DFT results

formula	space group	functional	result
CsZrBS₄	No. 11	r²SCAN	absolute value of the nuclear quadrupole coupling constant of zirconium 39.2 MHz; highest nuclear quadrupole resonance frequency of zirconium 11.0 MHz; V_zz at the B nucleus -0.38 ×10²¹ V/m²; quadrupole asymmetry parameter for boron 0.18; absolute value of the nuclear quadrupole coupling constant of boron 0.373 MHz; highest nuclear quadrupole resonance frequency of boron 0.188 MHz
TlBa2MnCl8	P-1	r²SCAN+U+rVV10	spin splitting between the valence band edges 0.02 eV; width of the fully spin-polarized energy window above the CBM 2.37 eV
MgNi₅P	No. 123	r²SCAN	net spin moment 0.03 μ_B/atom
Hf₄NiSi	No. 97	r²SCAN	spectral width of the indefinite-permittivity range 0.00 eV; absorptive part ε_2 of the interband dielectric function averaged from 800 to 2500 nm 51